Calculated properties

crystal, symmetry, case, theory, remark, work function [eV]
orthorhombic HfZrSn(010), Pnma, 9.6-Å-thick slab, r2SCAN meta-GGA, -, 4.16
La3In2, Immm, "(010) surface, 11.1 Å film", mBEEF, -, 4.03
orthorhombic Rh2O3(010), Pbcn, 7.7-Å-thick slab, vdW-DF2, -, 5.76
orthorhombic Mg4La2PtAg(010), Amm2, 6.6-Å-thick slab, DFT (PBEsol), -, 3.25
Ti2TaNb8, -, "(001)-oriented film, around 12 Å in thickness, indices relative to the ordered structure's axes, outermost Nb exchanged for Zr", HSE06 hybrid DFT, doubtful: this k-mesh is coarse for a metal, 3.31
CoAuSn4, -, "(10-10)-oriented film, ~8 Å thick ({211} of the parent cubic lattice), outermost Sn replaced by In", r2SCAN meta-GGA, doubtful: a label or description may not fit the structure that was computed, 4.32
cubic VMo(311), Fd-3m, 11.0-Å-thick slab, mBEEF, -, 3.73
TaWS2Se2, -, 2D sheet, r2SCAN meta-GGA, doubtful, 5.86
orthorhombic AgAsS(001), Pnma, 5.9-Å-thick slab, HISS, "doubtful: the k-mesh, or the interpolation on it, may be too coarse", 4.61
tetragonal BaScP(101), P4/nmm, 7.8-Å-thick slab, HSE06 hybrid DFT, -, 2.34
orthorhombic Hf2B3(100), Cmcm, 5.2-Å-thick slab, r2SCAN meta-GGA, -, 4.65
monoclinic SrAgVTe3(001), P21/m, 9.4-Å-thick slab, DFT-LDA, -, 4.87